compound & case & functional & remark & harmonic wavenumber [cm-1] \\
\hline
a-SiO2 surface at a coverage of 4.1 OH/nm² & band of the Si-O stretch of O bonded to Mo and Si (mixed with the antisymmetric Mo-O stretch of O bonded to Mo and Si; one mode per cell) at the reacting site after the step O-H* + O-MoOCl3* → (O)2MoOCl2* + HCl (earlier: MoOCl4 binds at O-H and loses Cl as HCl), 1.5 nm² per periodic cell & DFT-PBEsol & such values missed their lab check in r2SCAN+rVV10; one small patch, and a learned potential made the glass; another conformer than in r2SCAN+rVV10; the product may have lower forms & 918 \\